MgSc2SnO6 (P-3m1, no. 164) by r2SCAN+D3(BJ) → energy at which optical absorption first reaches 10 per micrometre 4.084 eV, reflectance R at λ = 589 nm 12.14 %, refractive index at a wavelength of 589 nm 2.068, extinction coefficient κ (λ = 589 nm) 0.046, refractive index at a wavelength of 193 nm 2.386, extinction coefficient κ (λ = 193 nm) 0.801
SiF4 (silicon(IV) fluoride) (C2/c, no. 15), +1% biaxial strain in the (001) plane by r2SCAN+D3(BJ) → average electron effective mass 0.63 m_0